Au8Ag3 (100) in C2/m (13.2 Å film) was studied in HSE06 (remark: doubtful: it includes the strain energy of another functional's geometry), where its surface formation energy equals 1.0 J/m².

Within PBEsol, the (010) surface of Cu2GeTe3 in Imm2 (12.6 Å film) is found to have a surface formation energy of 0.4 J/m².

PtAg3 (311) in Pm-3m (7.3 Å film) was studied in r²SCAN+D3(BJ)-ATM+SOC (remark: doubtful: it includes the strain energy of another functional's geometry), where its surface formation energy equals 1.6 J/m².

TiAu2Zn2 (001) in Cmcm (4.3 Å film) was studied in BEEF-vdW, where its surface formation energy equals 0.9 J/m².